Simulation summary

| compound | space group | method | remark | formation energy from the elements [eV per atom] |
|---|---|---|---|---|
| AlAg4Au5 | P4/mmm | LDA | doubtful: it includes the strain energy of another functional's geometry | -0.1 |
| GaPt9V2 | P4/mmm | MACE-MPA-0 (machine-learned potential) | - | -0.5 |